| Formula | Space group | Case | Theory | Remark | Result |
|---|---|---|---|---|---|
| rhombohedral InAlO3 | #161 | - | PBE+D3 | - | orientationally averaged effective hole mass (harmonic average) 2.698 m0 |
| Sn2GeSiC2N8 | Pm | - | LDA | doubtful | orientationally averaged effective hole mass (harmonic average) 2.074 m0 |
| monoclinic HfWN2O2 | #12 | - | BLYP | - | orientationally averaged effective hole mass (harmonic average) 1.804 m0 |
| MgCdCl4 | P2/c | - | LDA | doubtful | orientationally averaged effective hole mass (harmonic average) 2.916 m0 |
| triclinic ordered Li2GeSe2.5S0.5 | #1 | - | AM05 | doubtful | orientationally averaged effective hole mass (harmonic average) 0.652 m0 |
| Cs2InBiBr5Cl | I4mm | - | PBE | - | orientationally averaged effective hole mass (harmonic average) 0.113 m0 |
| orthorhombic SrPbZrTiO6 | #25 | - | mBJ | - | orientationally averaged effective hole mass (harmonic average) 0.685 m0 |
| orthorhombic ordered W0.5Mo0.5O3 | #26 | - | rev-vdW-DF2 | - | orientationally averaged effective hole mass (harmonic average) 1.752 m0 |
| cubic ordered BeTe0.25Se0.75 | #215 | - | PBE+D3(BJ) | - | orientationally averaged effective hole mass (harmonic average) 0.330 m0 |
| monoclinic ordered In0.4Al0.6As | #5 | - | LDA | - | orientationally averaged effective hole mass (harmonic average) 0.160 m0 |
| monoclinic ordered AgAl0.25In0.75Te2 | #5 | - | r²SCAN | - | orientationally averaged effective hole mass (harmonic average) 0.197 m0; formation energy referenced to the I-42d phases of AgInTe2 and AgAlTe2 2.482 meV/atom |
| SbGaSe2S | - | two-dimensional crystal | PBEsol | - | orientationally averaged effective hole mass (harmonic average) 0.397 m0 |
| GeBiSbSe4 | R3m | - | rev-vdW-DF2 | - | orientationally averaged effective hole mass (harmonic average) 0.290 m0 |
| InGaAlP3 | Cm | - | PBEsol | - | orientationally averaged effective hole mass (harmonic average) 0.243 m0; polycrystalline shear modulus in the Voigt-Reuss-Hill approximation 42.55 GPa; Young's modulus (Voigt–Reuss–Hill average) 108.2 GPa; ν (Hill average) 0.272; empirical-model Hv 6.425 GPa |
| monoclinic ordered Hf0.5Ti0.5NCl | #11 | - | PBE+D3(BJ) | doubtful | orientationally averaged effective hole mass (harmonic average) 0.446 m0 |
| triclinic Al7P3Sb2As2 | #1 | - | PBE | - | orientationally averaged effective hole mass (harmonic average) 0.315 m0; formation energy referenced to the C2 phases of Al7P3As4 and Al7P3Sb4 9.505 meV/atom |
| rhombohedral Al2CS | #160 | - | PBEsol | - | orientationally averaged effective hole mass (harmonic average) 0.473 m0 |
| rhombohedral GeSb2Se4 | #160 | - | PBE | doubtful: the gap is so narrow that the bands may be inverted | orientationally averaged effective hole mass (harmonic average) 0.139 m0 |
| rhombohedral Sc2YInO6 | #146 | - | PBE | doubtful | orientationally averaged effective hole mass (harmonic average) 1.768 m0 |
| Janus SnSSe | P3m1 | - | PBE+D3(BJ) | - | orientationally averaged effective hole mass (harmonic average) 0.707 m0 |
| monoclinic ordered Cd0.5Mg0.5Mo0.5W0.5O4 | #3 | - | LDA | doubtful | orientationally averaged effective hole mass (harmonic average) 1.582 m0 |
| orthorhombic ordered ScTa0.5Nb0.5O4 | #71 | - | LDA | - | orientationally averaged effective hole mass (harmonic average) 1.921 m0 |
| monoclinic ordered Cs0.5Rb0.5ReN2F2 | #5 | - | revTPSS | doubtful | orientationally averaged effective hole mass (harmonic average) 0.572 m0 |
| orthorhombic Na9Sb2P | #71 | - | r²SCAN | doubtful | orientationally averaged effective hole mass (harmonic average) 0.327 m0 |